DFT results

[r²SCAN shifted to the HSE06 gap] Yb(CO3)(OH) (space group P212121): n∞ = 1.71, high-frequency relative permittivity = 2.94, n at 589 nm = 1.73, Δn(λ → ∞) = 0.045, double refraction for 589 nm light = 0.044, Abbe number = 47
[r²SCAN+U shifted to the HSE06 gap] Co3LiNa4O8 (space group C2/m): n∞ = 2.34, high-frequency relative permittivity = 5.47, n at 589 nm = 2.60, Δn(λ → ∞) = 0.408, double refraction for 589 nm light = 0.629, direct optical absorption onset E_onset at 1 μm⁻¹ = 2.37 eV
[r²SCAN+rVV10 shifted to the HSE06 gap] TiSc3Rb3S8 (space group R-3m): n∞ = 2.40, high-frequency relative permittivity = 5.74, n at 589 nm = 2.85, Δn(λ → ∞) = 0.238, double refraction for 589 nm light = 0.637, direct optical absorption onset E_onset at 1 μm⁻¹ = 2.07 eV
[r²SCAN+U shifted to the HSE06 gap] CaFeSiO4·H2O (space group Cc): n∞ = 1.69, high-frequency relative permittivity = 2.85, n at 589 nm = 1.71, Δn(λ → ∞) = 0.010, double refraction for 589 nm light = 0.011, Abbe number = 47
[r²SCAN shifted to the HSE06 gap] Rb2UO4 (space group I4/mmm): n∞ = 1.85, high-frequency relative permittivity = 3.42, n at 589 nm = 1.89, Δn(λ → ∞) = 0.019, double refraction for 589 nm light = 0.003, Abbe number = 28
[r²SCAN shifted to the HSE06 gap] Na2PtTeO6 (space group P-31c): n∞ = 1.99, high-frequency relative permittivity = 3.98, n at 589 nm = 2.05, Δn(λ → ∞) = 0.182, double refraction for 589 nm light = 0.208, Abbe number = 25
[r²SCAN shifted to the HSE06 gap+SOC] MgPb3Br8 (space group R-3m): n∞ = 2.16, high-frequency relative permittivity = 4.66, n at 589 nm = 2.28, Δn(λ → ∞) = 0.107, double refraction for 589 nm light = 0.130, Abbe number = 12
[r²SCAN+rVV10 shifted to the HSE06 gap] TlSrHoCl6 (space group P-31c): n∞ = 1.74, high-frequency relative permittivity = 3.02, n at 589 nm = 1.77, Δn(λ → ∞) = 0.023, double refraction for 589 nm light = 0.024, Abbe number = 33
[r²SCAN shifted to the HSE06 gap] kyanite-type Al2GeO5 (space group P-1): n∞ = 1.74, high-frequency relative permittivity = 3.01, n at 589 nm = 1.75, Δn(λ → ∞) = 0.015, double refraction for 589 nm light = 0.015, Abbe number = 69
[r²SCAN shifted to the HSE06 gap] ScTeO3F (space group Pnna): n∞ = 1.90, high-frequency relative permittivity = 3.63, n at 589 nm = 1.95, Δn(λ → ∞) = 0.080, double refraction for 589 nm light = 0.088, Abbe number = 30
[r²SCAN+rVV10 shifted to the HSE06 gap] IO2F (space group P2_12_12_1): n∞ = 2.07, high-frequency relative permittivity = 4.28, n at 589 nm = 2.14, Δn(λ → ∞) = 0.129, double refraction for 589 nm light = 0.144, Abbe number = 21
[r²SCAN+rVV10 shifted to the HSE06 gap] C8H12CdN10O2 (space group Cc): n∞ = 1.67, high-frequency relative permittivity = 2.78, n at 589 nm = 1.69, Δn(λ → ∞) = 0.211, double refraction for 589 nm light = 0.230, Abbe number = 39
[r²SCAN+U shifted to the HSE06 gap] AlFeNa2O4 (space group P2/m): n∞ = 1.84, high-frequency relative permittivity = 3.38, n at 589 nm = 1.88, Δn(λ → ∞) = 0.136, double refraction for 589 nm light = 0.159, Abbe number = 24
[r²SCAN shifted to the HSE06 gap] Au2GdO4 (space group C2/c): n∞ = 2.58, high-frequency relative permittivity = 6.66, n at 589 nm = 2.95, Δn(λ → ∞) = 0.109, double refraction for 589 nm light = 0.620, direct optical absorption onset E_onset at 1 μm⁻¹ = 1.98 eV
[r²SCAN shifted to the HSE06 gap] Cs2PdF5 (space group P4/mmm): n∞ = 1.77, high-frequency relative permittivity = 3.12, n at 589 nm = 1.96, Δn(λ → ∞) = 0.564, double refraction for 589 nm light = 0.978, direct optical absorption onset E_onset at 1 μm⁻¹ = 3.01 eV
[r²SCAN+rVV10 shifted to the HSE06 gap] C30H18F4 (space group P-1): n∞ = 2.05, high-frequency relative permittivity = 4.21, n at 589 nm = 2.68, Δn(λ → ∞) = 0.753, double refraction for 589 nm light = 1.946, direct optical absorption onset E_onset at 1 μm⁻¹ = 2.22 eV